We ran r2SCAN meta-GGA on Zr$_{2}$TiNbO [P4/mmm] and found that its formation energy is -1.15 eV per atom.

When Zr$_{4}$C$_{2}$BiAs [P$\bar{6}$m2] is calculated with r2SCAN meta-GGA, the bulk modulus is 142 GPa.

When Ca4Mg3 [R-3] is calculated with r2SCAN meta-GGA, the mean Bader basin volume (Ca) is 19.5 Å³ and the mean Bader basin volume (Mg) is 50.6 Å³.

We ran r2SCAN meta-GGA on Zr$_{3}$Fe$_{2}$Ge$_{4}$ [C2/m] and found that its elastic constant (C46) is 9.8 GPa.

We ran r2SCAN meta-GGA on Fe$_{2}$AlSi [P4/mmm] and found that its states at the Fermi level per eV per atom of its element (Fe 3d) is 1.15, its states at the Fermi level per eV per atom of its element (Al 3p) is 0.094 and its states at the Fermi level per eV per atom of its element (Si 3p) is 0.083.

We ran r2SCAN meta-GGA on Ni$_{5}$Zn [P$\bar{6}$2m] and found that its nearest neighbours (Ni–Ni) is 2.45 Å and its nearest neighbours (Ni–Zn) is 2.48 Å.

We ran r2SCAN meta-GGA on MgNiSi [I4/mmm] and found that its permittivity at 633 nm (ε1) is -3.0 and its permittivity at 633 nm (ε2) is 10.

When Ba$_{2}$CoTeO$_{6}$ [Fm$\bar{3}$m] is calculated with r2SCAN+U, the Neel temperature is 18 K, the mean field temperature is 43 K, the Curie Weiss temperature is -113 K, the magnon bandwidth is 14 meV and the fastest magnon speed is 8.6 km/s.